Simulation summary

Within r²SCAN, Ga2MnTa6 (space group P-62m, #189) is found to have an interband contribution to ε_2 at 0.5 eV of 64, an interband contribution to ε_2 at 0.75 eV of 32, an interband contribution to ε_2 at 1 eV of 36, an interband contribution to ε_2 at 1.25 eV of 30, an interband contribution to ε_2 at 1.5 eV of 24 and an interband contribution to ε_2 at 2 eV of 27.
Within r²SCAN, platinum digermanide (space group P-1, #2) is found to have an interband contribution to ε_2 at 0.5 eV of 35, an interband contribution to ε_2 at 0.75 eV of 34, an interband contribution to ε_2 at 1 eV of 33, an interband contribution to ε_2 at 1.25 eV of 27, an interband contribution to ε_2 at 1.5 eV of 24 and an interband contribution to ε_2 at 2 eV of 23.
In2Au8Cu3 (space group Cmmm, #65) was studied in r²SCAN, where its interband contribution to ε_2 at 3 eV equals 9.2 and its interband contribution to ε_2 at 5 eV equals 4.3.
Within r²SCAN, Rh4Ru5 (space group I4/mmm, #139) is found to have an interband contribution to ε_2 at 3 eV of 20 and an interband contribution to ε_2 at 5 eV of 4.1.
Within r²SCAN, V3Sn (space group Cmcm) is found to have an interband contribution to ε_2 at 3 eV of 19 and an interband contribution to ε_2 at 5 eV of 8.5.
Within r²SCAN, BiIn4Au3Ba2 (space group P-4m2, #115) is found to have an interband contribution to ε_2 at 3 eV of 12 and an interband contribution to ε_2 at 5 eV of 5.6.
Within r²SCAN, GaMn2MoN (space group P4/mmm, #123) is found to have an interband contribution to ε_2 at 3 eV of 14 and an interband contribution to ε_2 at 5 eV of 10.
Y3Rh2AuZn3 (space group P-62m) was studied in r²SCAN, where its interband contribution to ε_2 at 3 eV equals 14 and its interband contribution to ε_2 at 5 eV equals 6.1.
Within r²SCAN, Cu2Pd5Y3 (space group P4/mbm, #127) is found to have an interband contribution to ε_2 at 3 eV of 9.3 and an interband contribution to ε_2 at 5 eV of 7.0.
Within r²SCAN, Ga6Au3Ba2 (space group P-62m, #189) is found to have an interband contribution to ε_2 at 0.5 eV of 76, an interband contribution to ε_2 at 0.75 eV of 62, an interband contribution to ε_2 at 1 eV of 52, an interband contribution to ε_2 at 1.25 eV of 33, an interband contribution to ε_2 at 1.5 eV of 21 and an interband contribution to ε_2 at 2 eV of 16.
HfZn (space group Pm-3m) was studied in r²SCAN, where its interband contribution to ε_2 at 3 eV equals 15 and its interband contribution to ε_2 at 5 eV equals 7.1.
Al2Zr2Mg (space group P4/mbm, #127) was studied in r²SCAN, where its interband contribution to ε_2 at 3 eV equals 9.7 and its interband contribution to ε_2 at 5 eV equals 11.
Within r²SCAN, YCu11Zn (space group C2/m) is found to have an interband contribution to ε_2 at 3 eV of 11 and an interband contribution to ε_2 at 5 eV of 4.6.
Within r²SCAN, Ga2AgCa (space group Pnma, #62) is found to have an interband contribution to ε_2 at 0.5 eV of 36, an interband contribution to ε_2 at 0.75 eV of 24, an interband contribution to ε_2 at 1 eV of 20, an interband contribution to ε_2 at 1.25 eV of 19, an interband contribution to ε_2 at 1.5 eV of 20 and an interband contribution to ε_2 at 2 eV of 25.
RuCo2ZrB (space group P4/mmm, #123) was studied in r²SCAN, where its interband contribution to ε_2 at 3 eV equals 23 and its interband contribution to ε_2 at 5 eV equals 12.
copper ditelluride (space group Pnnm, #58) was studied in r²SCAN+rVV10, where its interband contribution to ε_2 at 3 eV equals 7.1 and its interband contribution to ε_2 at 5 eV equals 8.6.
Within r²SCAN, Ga4CuRhSc2 (space group Amm2, #38) is found to have an interband contribution to ε_2 at 0.5 eV of 45, an interband contribution to ε_2 at 0.75 eV of 30, an interband contribution to ε_2 at 1 eV of 27, an interband contribution to ε_2 at 1.25 eV of 30, an interband contribution to ε_2 at 1.5 eV of 25 and an interband contribution to ε_2 at 2 eV of 21.
Al2GaAuYb (space group I4mm, #107) was studied in r²SCAN, where its interband contribution to ε_2 at 3 eV equals 18 and its interband contribution to ε_2 at 5 eV equals 6.1.
Nb3Ta2Ti2 (space group C2/m, #12) was studied in r²SCAN, where its interband contribution to ε_2 at 0.5 eV equals 143, its interband contribution to ε_2 at 0.75 eV equals 85, its interband contribution to ε_2 at 1 eV equals 51, its interband contribution to ε_2 at 1.25 eV equals 28, its interband contribution to ε_2 at 1.5 eV equals 19 and its interband contribution to ε_2 at 2 eV equals 13.
Sc4GeSiC2 (space group P-6m2, #187) was studied in r²SCAN, where its interband contribution to ε_2 at 0.5 eV equals 0.51, its interband contribution to ε_2 at 0.75 eV equals 0.23, its interband contribution to ε_2 at 1 eV equals 1.6, its interband contribution to ε_2 at 1.25 eV equals 9.5, its interband contribution to ε_2 at 1.5 eV equals 25 and its interband contribution to ε_2 at 2 eV equals 16.
Within r²SCAN, CuScSi (space group P21/m, #11) is found to have an interband contribution to ε_2 at 3 eV of 14 and an interband contribution to ε_2 at 5 eV of 9.2.
BiInPt6 (space group P4/mmm, #123) was studied in r²SCAN, where its interband contribution to ε_2 at 3 eV equals 21 and its interband contribution to ε_2 at 5 eV equals 7.4.
Tl5Sm3 (space group Cmcm, #63) was studied in r²SCAN, where its interband contribution to ε_2 at 3 eV equals 15 and its interband contribution to ε_2 at 5 eV equals 7.2.
AuMg4Ge (space group P4/mmm, #123) was studied in r²SCAN, where its interband contribution to ε_2 at 3 eV equals 11 and its interband contribution to ε_2 at 5 eV equals 4.2.
Within r²SCAN, Ca5GaAl4Si5 (space group P-6m2) is found to have an interband contribution to ε_2 at 3 eV of 12 and an interband contribution to ε_2 at 5 eV of 6.9.
Within r²SCAN, Cu6Ca2Sb5 (space group I4/mmm, #139) is found to have an interband contribution to ε_2 at 0.5 eV of 26, an interband contribution to ε_2 at 0.75 eV of 14, an interband contribution to ε_2 at 1 eV of 15, an interband contribution to ε_2 at 1.25 eV of 16, an interband contribution to ε_2 at 1.5 eV of 18 and an interband contribution to ε_2 at 2 eV of 19.
Nb3N2 (space group R-3c, #167) was studied in r²SCAN, where its interband contribution to ε_2 at 0.5 eV equals 35, its interband contribution to ε_2 at 0.75 eV equals 27, its interband contribution to ε_2 at 1 eV equals 30, its interband contribution to ε_2 at 1.25 eV equals 37, its interband contribution to ε_2 at 1.5 eV equals 31 and its interband contribution to ε_2 at 2 eV equals 23.
ZrMgAs2 (space group R-3m, #166) was studied in r²SCAN, where its interband contribution to ε_2 at 3 eV equals 7.4 and its interband contribution to ε_2 at 5 eV equals 9.3.
Within r²SCAN, Ir2Rh3Ba2B4 (space group Fmmm, #69) is found to have an interband contribution to ε_2 at 3 eV of 11 and an interband contribution to ε_2 at 5 eV of 9.1.
Within r²SCAN, PdScGe (space group P-6m2, #187) is found to have an interband contribution to ε_2 at 3 eV of 12 and an interband contribution to ε_2 at 5 eV of 12.
Within r²SCAN+U, IrRh2MnO8 (space group Cmmm, #65) is found to have an interband contribution to ε_2 at 3 eV of 7.2 and an interband contribution to ε_2 at 5 eV of 7.0.
Within r²SCAN, ScCo4Sn2Ge4 (space group I-42m) is found to have an interband contribution to ε_2 at 0.5 eV of 22, an interband contribution to ε_2 at 0.75 eV of 16, an interband contribution to ε_2 at 1 eV of 10, an interband contribution to ε_2 at 1.25 eV of 12, an interband contribution to ε_2 at 1.5 eV of 21 and an interband contribution to ε_2 at 2 eV of 24.